Calculations on the reaction MoCl5 → MoCl4* + Cl* at a full inhibitor layer of 3-hexyne (bound by hexyne → C6H9* + ½ H2; 3.3 per nm²) on bare Mo(110) (1.54 nm² cell, gas at 10 Pa) with transition-state theory on rev-vdW-DF2//r2SCAN+rVV10 (remark: not checked against measurements; each molecule is taken to wait as the bound ion; from a constrained structure, not a true saddle; the adsorbed precursor is ionized, so this holds only at about one per cell; the top may be a constrained point on the way into the layer; with estimated vibrations) yield an Arrhenius parameter Ea for the rate constant from the adsorbed state at 400 °C of 0.62 eV, a base-10 logarithm of the unimolecular rate constant from the adsorbed state in s⁻¹ at 400 °C of 7.5 and a log10 of the forward turnover frequency in s⁻¹ at 400 °C, neglecting the reverse reaction of 3.3. With transition-state theory on r2SCAN+rVV10, we obtain for the reaction Ru(tmm)(CO)3 → Ru(tmm)(CO)2* + CO* (Ru(tmm)(CO)3 = tricarbonyl(trimethylenemethane)ruthenium) at a full inhibitor layer of trimethoxy(propyl)silane (bound by Si(nPr)(OMe)3 → SiC5H13O2* + CH3O*; 1.3 per nm²) on bare (001) face of TiSi2 in the C54 structure (Strukturbericht notation) (1.57 nm² cell, gas at 10 Pa) (remark: not checked against measurements; from a constrained structure, not a true saddle; the inhibitors move aside, over an unknown barrier; the slab has a lower form; the top may be a constrained point on the way into the layer; with estimated vibrations) an Arrhenius parameter Ea for the rate constant from the adsorbed state at 250 °C of 0.26 eV, a log10 of the forward prefactor in s⁻¹ at 250 °C, with the adsorbed state as the initial state of 13.5, a base-10 logarithm of the unimolecular rate constant from the adsorbed state in s⁻¹ at 250 °C of 11.0, a common logarithm of the rate coefficient for the reverse process (per second) at 250 °C of 5.0 and a log10 of the forward turnover frequency in s⁻¹ at 250 °C, neglecting the reverse reaction of 2.6. With transition-state theory on rev-vdW-DF2//r2SCAN+rVV10, we obtain for the reaction [C4H9S]* + MoCl5 → Cl* + [C4H9S]MoCl4 at a full inhibitor layer of butanethiol (bound by BuSH → C4H9S* + ½ H2; 5.6 per nm²), less one molecule per cell, on clean TiN (100) facet (1.78 nm² cell, gas at 10 Pa) (remark: not checked against measurements; from a constrained structure, not a true saddle; the adsorbed precursor is ionized, so this holds only at about one per cell; the reference layer relaxed to a lower form; the top may be a constrained point on the way into the layer; with estimated vibrations) an Arrhenius parameter Ea for the rate constant from the adsorbed state at 400 °C of 0.92 eV and a base-10 logarithm of the unimolecular rate constant from the adsorbed state in s⁻¹ at 400 °C of 5.3. With transition-state theory on optB88-vdW//r2SCAN+rVV10, we obtain for the reaction CHO2* + H2 → HCOOH + H* at a full inhibitor layer of HCOOH (bound by HCOOH → CHO2* + ½ H2; 7.6 per nm²) on bare Ru(0001) surface (1.57 nm² cell, gas at 10 Pa) (remark: r2SCAN+rVV10 missed its lab check on layers' densities and losses) an Arrhenius parameter Ea for the rate constant from the adsorbed state at 250 °C of 0.84 eV, a base-10 logarithm of the unimolecular rate constant from the adsorbed state in s⁻¹ at 250 °C of 4.4, a common logarithm of the rate coefficient for the reverse process (per second) at 250 °C of 11.7 and a log10 of the reaction probability per surface collision at 250 °C of -10.1. Calculations on the reaction HfCp(NMe2)3 → C11H22HfN3* + H* (by C-H scission; HfCp(NMe2)3 = (cyclopentadienyl)tris(dimethylamido)hafnium) at a full inhibitor layer of butanethiol (bound by BuSH → C4H9S* + ½ H2; 6.1 per nm²), less one molecule per cell, on bare Cu(111) (1.48 nm² cell, gas at 10 Pa) with transition-state theory on rev-vdW-DF2//r2SCAN+rVV10 (remark: not checked against measurements; a surface atom is drawn up, over an unknown barrier; an unconfirmed saddle; with estimated vibrations) yield an Arrhenius parameter Ea for the rate constant from the adsorbed state at 250 °C of 2.47 eV, a base-10 logarithm of the unimolecular rate constant from the adsorbed state in s⁻¹ at 250 °C of -11.1 and a log10 of the reaction probability per surface collision at 250 °C of -25.2. With transition-state theory on ωB97M-V//r2SCAN+rVV10, we obtain for the reaction O-H* + HfCl4 → O-HfCl3* + HCl at a full inhibitor layer of pivalic acid (bound by tBuCOOH + OH* → C5H9O2* + H2O; 2.8 per nm²) on a-SiO2 with a surface OH coverage of 4.1 per nm² (1.45 nm² cell, gas at 10 Pa) (remark: not checked against measurements; one patch of a glass that a learned potential made; the slab has a lower form; with estimated vibrations) an Arrhenius parameter Ea for the rate constant from the adsorbed state at 250 °C of 0.73 eV, a base-10 logarithm of the unimolecular rate constant from the adsorbed state in s⁻¹ at 250 °C of 6.1, a common logarithm of the rate coefficient for the reverse process (per second) at 250 °C of 10.9 and a log10 of the reaction probability per surface collision at 250 °C of 0.0. With transition-state theory on r2SCAN+rVV10, we obtain for the reaction BuCCH → C6H9* + H* (by C-H scission; BuCCH = 1-hexyne) on bare W(110) surface (1.13 nm² cell, gas at 10 Pa) (remark: this method missed its lab check on sticking probabilities) an Arrhenius parameter Ea for the rate constant from the adsorbed state at 250 °C of 1.09 eV, a log10 of the forward prefactor in s⁻¹ at 250 °C, with the adsorbed state as the initial state of 13.7, a base-10 logarithm of the unimolecular rate constant from the adsorbed state in s⁻¹ at 250 °C of 3.2, a common logarithm of the rate coefficient for the reverse process (per second) at 250 °C of 1.7 and a log10 of the reaction probability per surface collision at 250 °C of 0.0. With transition-state theory on optB88-vdW//r2SCAN+rVV10, we obtain for the reaction NH2* + PhCOOH → C7H5O2* + NH3 (PhCOOH = benzoic acid) on amorphous Si3N4 with surface densities of 4.3 NH2 and 4.3 NH per nm² (1.16 nm² cell, gas at 10 Pa) (remark: r2SCAN+rVV10 missed its lab check on sticking probabilities; its edge-sharing tetrahedra may be unusually reactive; one patch of a glass that a learned potential made; the slab has a lower form) an Arrhenius parameter Ea for the rate constant from the adsorbed state at 250 °C of 0.92 eV, a base-10 logarithm of the unimolecular rate constant from the adsorbed state in s⁻¹ at 250 °C of 4.0, a common logarithm of the rate coefficient for the reverse process (per second) at 250 °C of 4.4 and a log10 of the reaction probability per surface collision at 250 °C of -2.6. With transition-state theory on r2SCAN+rVV10, we obtain for the reaction O-H* + MoO2Cl2 → O-MoO2Cl* + HCl at a full inhibitor layer of trimethoxy(propyl)silane (bound by Si(nPr)(OMe)3 + H* → SiC5H13O2* + CH4O; 1.6 per nm²), less one molecule per cell, on a-Ta2O5 with a surface OH coverage of 4.7 per nm² (1.27 nm² cell, gas at 10 Pa) (remark: not checked against measurements; an unconfirmed saddle; one patch of a glass that a learned potential made; the slab has a lower form; with estimated vibrations) an Arrhenius parameter Ea for the rate constant from the adsorbed state at 400 °C of 0.61 eV, a log10 of the forward prefactor in s⁻¹ at 400 °C, with the adsorbed state as the initial state of 13.2, a base-10 logarithm of the unimolecular rate constant from the adsorbed state in s⁻¹ at 400 °C of 8.7 and a log10 of the reaction probability per surface collision at 400 °C of -0.9. With transition-state theory on HSE06-D3(BJ)//r2SCAN+rVV10, we obtain for the reaction Ru(tmm)(CO)3 → Ru(tmm)(CO)2* + CO (Ru(tmm)(CO)3 = tricarbonyl(trimethylenemethane)ruthenium) at a full inhibitor layer of pyridine (bound by pyridine + H* → C5H6N*; 1.4 per nm²) on amorphous TiO2 with 4.1 OH per nm² (1.46 nm² cell, gas at 10 Pa) (remark: not checked against measurements; an unconfirmed saddle; one patch of a glass that a learned potential made; the reference layer relaxed to a lower form; with estimated vibrations) an Arrhenius parameter Ea for the rate constant from the adsorbed state at 250 °C of 1.73 eV, a base-10 logarithm of the unimolecular rate constant from the adsorbed state in s⁻¹ at 250 °C of -3.9, a common logarithm of the rate coefficient for the reverse process (per second) at 250 °C of 6.1 and a log10 of the reaction probability per surface collision at 250 °C of -14.4. Calculations on the reaction [C2H3O2]* + Mo(C6H6)2 → [C2H3O2]Mo(C6H6)* + C6H6 at a full inhibitor layer of acetic acid (bound by AcOH + OH* → C2H3O2* + H2O; 5.4 per nm²), less one molecule per cell, on a-Al2O3 with a surface OH coverage of 7.2 per nm² (1.11 nm² cell, gas at 10 Pa) with transition-state theory on rev-vdW-DF2//r2SCAN+rVV10 (remark: not checked against measurements; a lower path may exist; from a constrained structure, not a true saddle; one patch of a glass that a learned potential made; the constraint may raise the top; the reference layer relaxed to a lower form; the slab has a lower form; the true top may be higher; with estimated vibrations) yield an Arrhenius parameter Ea for the rate constant from the adsorbed state at 250 °C of 2.34 eV and a base-10 logarithm of the unimolecular rate constant from the adsorbed state in s⁻¹ at 250 °C of -10.8. Calculations on the reaction [C4H12NSi]* + Ru(EtCp)2 → EtCp* + [C4H12NSi]Ru(EtCp)* (Ru(EtCp)2 = bis(ethylcyclopentadienyl)ruthenium) at a full inhibitor layer of bis(dimethylamino)dimethylsilane (bound by SiMe2(NMe2)2 + H* → SiC4H12N* + C2H7N; 2.3 per nm²) on hydroxylated m-ZrO2(-111), bridging OH coverage 4.5 nm⁻² (1.33 nm² cell, gas at 10 Pa) with transition-state theory on optB88-vdW//r2SCAN+rVV10 (remark: not checked against measurements; from a constrained structure, not a true saddle; the reference layer relaxed to a lower form; with estimated vibrations) yield an Arrhenius parameter Ea for the rate constant from the adsorbed state at 250 °C of 5.64 eV, a base-10 logarithm of the unimolecular rate constant from the adsorbed state in s⁻¹ at 250 °C of -41.8 and a log10 of the reaction probability per surface collision at 250 °C of -53.6. Calculations on the reaction Cl* + MoOCl4 → MoOCl5* (bound by one of its O in the place of that Cl) on HfO2(-111) (monoclinic, chlorinated, terminal Cl 2.3/nm², bridging Cl 6.9/nm²) (1.31 nm² cell, gas at 10 Pa) with transition-state theory on HSE06-D3(BJ)//r2SCAN+rVV10 (remark: r2SCAN+rVV10 missed its lab check on sticking probabilities; includes the strain of a crowded layer) yield an Arrhenius parameter Ea for the rate constant from the adsorbed state at 250 °C of 0.92 eV, a base-10 logarithm of the unimolecular rate constant from the adsorbed state in s⁻¹ at 250 °C of 2.6, a common logarithm of the rate coefficient for the reverse process (per second) at 250 °C of 9.7 and a log10 of the forward turnover frequency in s⁻¹ at 250 °C, neglecting the reverse reaction of -3.0. Calculations on the reaction C6H11O* + H2 → C6H12O + H* at a full inhibitor layer of 3-hexyne (bound by hexyne + H* → C6H11*; 2.8 per nm²) on Cu2O(100) with 5.6 bridging OH per nm² (a model of copper's native oxide) (1.43 nm² cell, gas at 10 Pa) with transition-state theory on rev-vdW-DF2//r2SCAN+rVV10 (remark: r2SCAN+rVV10 missed its lab check on layers' densities and losses; an unconfirmed saddle; with estimated vibrations) yield an Arrhenius parameter Ea for the rate constant from the adsorbed state at 250 °C of 0.97 eV, a base-10 logarithm of the unimolecular rate constant from the adsorbed state in s⁻¹ at 250 °C of 2.5, a common logarithm of the rate coefficient for the reverse process (per second) at 250 °C of 13.0 and a log10 of the reaction probability per surface collision at 250 °C of -10.9.